Crystal, Case, Theory, Remark, Result
H_i in a-Sn-Zn-O (Sn:Zn = 1:1), "N = 155 atoms, sample 3", DD-PBE0 + transition-state theory with r2SCAN prefactors, "a learned potential made the glass; the activation energy is too high, to judge by measurements on In-Ga-Zn oxides", "activation energy for defect diffusion (charge +1, 100–400 °C) 1.01 eV; log10 of the diffusion pre-exponential factor D0 in cm²/s, charge state +1, 100 to 400 °C -2.3"
interstitial hydrogen in amorphous indium tin zinc oxide (In:Sn:Zn = 4:1:1), "N = 150 atoms, sample 4", DD-PBE0 + transition-state theory with r2SCAN prefactors, "a learned potential made the glass; the activation energy is too high, to judge by measurements on In-Ga-Zn oxides", "activation energy for defect diffusion (charge +1, 100–400 °C) 1.18 eV; log10 of the diffusion pre-exponential factor D0 in cm²/s, charge state +1, 100 to 400 °C -1.2"
H_i in a-In-Hf-O (In:Hf = 5:1), "N = 155 atoms, sample 4", HSE06 (relaxed in HSE06) + transition-state theory with r2SCAN prefactors, "a learned potential made the glass; the activation energy is too high, to judge by measurements on In-Ga-Zn oxides", "activation energy for defect diffusion (charge +1, 100–400 °C) 1.30 eV; log10 of the diffusion pre-exponential factor D0 in cm²/s, charge state +1, 100 to 400 °C -1.0"
interstitial H in amorphous In-Ge oxide (In:Ge = 5:1), 155-atom sample no. 4, r2SCAN + transition-state theory, "a learned potential made the glass; the activation energy is too high, to judge by measurements on In-Ga-Zn oxides", "activation energy for defect diffusion (charge +1, 100–400 °C) 1.13 eV; log10 of the diffusion pre-exponential factor D0 in cm²/s, charge state +1, 100 to 400 °C -2.3"
interstitial hydrogen in amorphous indium gallium zinc oxide (In:Ga:Zn = 5:1:3), "N = 168 atoms, sample 1", HISS + transition-state theory with r2SCAN prefactors, "a learned potential made the glass; the activation energy is too high, to judge by measurements", "activation energy for defect diffusion (charge +1, 100–400 °C) 1.18 eV; log10 of the diffusion pre-exponential factor D0 in cm²/s, charge state +1, 100 to 400 °C -1.6"
interstitial H in amorphous SnO2, 156-atom sample no. 1, r2SCAN + transition-state theory, "a learned potential made the glass; the activation energy is too high, to judge by measurements on In-Ga-Zn oxides", "activation energy for defect diffusion (charge +1, 100–400 °C) 1.18 eV; log10 of the diffusion pre-exponential factor D0 in cm²/s, charge state +1, 100 to 400 °C -1.7"
interstitial hydrogen in amorphous indium tungsten zinc oxide (In:W:Zn = 3:1:2), sample mean, DD-PBE0 + transition-state theory with r2SCAN prefactors, "a learned potential made the glass; the activation energy is too high, to judge by measurements on In-Ga-Zn oxides", "activation energy for defect diffusion (charge +1, 100–400 °C) 1.18 eV"
H_i in a-In-Sn-O (In:Sn = 9:1), sample mean, r2SCAN + transition-state theory, "a learned potential made the glass; the activation energy is too high, to judge by measurements on In-Ga-Zn oxides", "activation energy for defect diffusion (charge +1, 100–400 °C) 1.17 eV"